Within SevenNet-0 (machine-learned potential), cubic K2TeBrF6 in #225 is found to have a formation enthalpy of -2.03 eV per atom. Within revPBE, orthorhombic HfAl2SrO6 in #44 (remark: doubtful: it includes the strain energy of another functional's geometry) is found to have a formation enthalpy of -2.94 eV per atom. Within DFT (PBEsol), HfTiN2 in P-3m1 is found to have a formation enthalpy of -1.86 eV per atom. Within vdW-DF-cx, hexagonal SnMg7 in #187 is found to have a formation enthalpy of -0.06 eV per atom. orthorhombic CoNiSi in #62 was studied in PET-OMat-S (machine-learned potential), where its formation enthalpy equals -0.50 eV per atom. Sc4InAlN6 in C2/m was studied in DFT-LDA (remark: doubtful: it includes the strain energy of another functional's geometry), where its formation enthalpy equals -1.73 eV per atom. Within SCAN, rhombohedral Ga3In4Sb7 in #160 (R3m site ordering, fraction of unlike pairs = 43%) (remark: doubtful: it includes the strain energy of another functional's geometry) is found to have a formation enthalpy of -0.15 eV per atom. trigonal Sn4Si3C in #156 was studied in DFT (PBEsol), where its formation enthalpy equals 0.62 eV per atom. orthorhombic NbScBa2O6 in #25 was studied in DFT (PBEsol), where its formation enthalpy equals -3.18 eV per atom. Within r2SCAN meta-GGA, rhombohedral ZnNi in #166 (CuPt-type starting geometry) (remark: doubtful: it includes the strain energy of another functional's geometry) is found to have a formation enthalpy of -0.12 eV per atom. Within DFT (PBE), tetragonal Al3PSb2 in #139 is found to have a formation enthalpy of -0.01 eV per atom. monoclinic Zn2CdMgO4 in #6 was studied in PW91 (remark: doubtful: it includes the strain energy of another functional's geometry), where its formation enthalpy equals -1.65 eV per atom. Within SevenNet-l3i5 (machine-learned potential), rhombohedral Mo2CB in #166 (remark: doubtful: it relaxed to a cell whose proportions differ from the given one's by over 8%) is found to have a formation enthalpy of -0.09 eV per atom. Within DFT (PBEsol), TiSnO4 in C2 is found to have a formation enthalpy of -2.16 eV per atom. Within RPBE, orthorhombic Ti2ScKO6 in #38 (remark: doubtful: it includes the strain energy of another functional's geometry) is found to have a formation enthalpy of -2.71 eV per atom. triclinic NiSb2F12 in #2 was studied in r2SCAN+rVV10, where its formation enthalpy equals -2.48 eV per atom.